{"formula": "(101) face of α-cristobalite (SiO2) bearing 4.9 single silanols (≡Si–OH) per square nanometre", "case": "reaction O-W(NtBu)2(NMe2)* + H → O-W(NtBu)2* + HNMe2 (ligand's removal by a hydrogen atom; following O-H* + W(NtBu)2(NMe2)2 → O-W(NtBu)2(NMe2)* + HNMe2; the grafted W is bonded to one O of the surface), slab area 1.63 nm² per cell", "xc": "RPBE//r2SCAN+rVV10", "remark": "not checked against measurements", "relative energy of the TS (separated reactants = 0) [eV]": -0.07, "E(TS) − E(adsorbed products) [eV]": 1.25, "overall activation energy (maximum energy increase from any state to any later state, including desorption) [eV]": 0.49}
{"formula": "m-HfO2 (100) slab in vacuum (P21/c, 6 cation layers)", "case": "with 1 × (3 O → 2 N) substitution on each surface per 27 Å² cell", "xc": "HSE06 on r2SCAN+rVV10 geometries", "remark": "not checked against measurements", "vacuum-level difference ΔE_vac between the two sides (absolute value) [eV]": 0.00}